DFT results

Al₃RhLa (I4mm) by DFT (r2SCAN) → absorption of a small sphere in water (400 to 700 nm) 21 μm²/μm³, absorption of a small sphere in water (700 to 1350 nm) 5.4 μm²/μm³
W₂LaGe₂C (P4/mmm) by DFT (r2SCAN) → electrons per atom (filled shells, La 5d) 2.1, band centre from the Fermi level (filled shells, La 5d) -3.43 eV, electrons per atom (filled shells, La 4f) 0.2, band centre from the Fermi level (filled shells, La 4f) -1.69 eV, electrons per atom (filled shells, W 5d) 4.9, band centre from the Fermi level (filled shells, W 5d) -3.16 eV
USrRb₂Te₄ (P2/m) by r2SCAN+rVV10 → electron mass (along b) 1.7 m_e, electron mass (at 7° from a) 4.1 m_e, electron mass (at 7° from the normal to the ab plane) 24 m_e
Ir₂Mg₃Si₃ (Pnma) by DFT (r2SCAN) → electrons per atom (filled shells, Ir 5d) 8.3, band centre from the Fermi level (filled shells, Ir 5d) -3.92 eV, electrons per atom (filled shells, Si 3p) 3.2, band centre from the Fermi level (filled shells, Si 3p) -4.07 eV